Computed values

We ran GGA-PBEsol on Mg3HgO4 (#156) and found that its modulus of elasticity (Hill average) is 78.06 GPa, its Voigt-Reuss-Hill Poisson ratio ν_VRH is 0.383, its longitudinal wave velocity of the polycrystalline aggregate is 5.279 km/s, its transverse sound velocity v_t of the polycrystalline aggregate is 2.298 km/s and its θ_D^el is 327.7 K.